Simulation summary

| Crystal | Space group | Functional | Result |
|---|---|---|---|
| t-hafnia | - | r2SCAN meta-GGA | electrons per atom (filled shells, Hf 5d) 1.6; band centre from the valence band top (filled shells, Hf 5d) -3.23 eV; electrons per atom (filled shells, O 2p) 4.9; band centre from the valence band top (filled shells, O 2p) -2.22 eV |
| Na4ScNp3N8 | #12 | r2SCAN meta-GGA | nearest neighbours (Np–N) 2.05 Å; nearest neighbours (Sc–N) 2.24 Å; nearest neighbours (Na–N) 2.54 Å |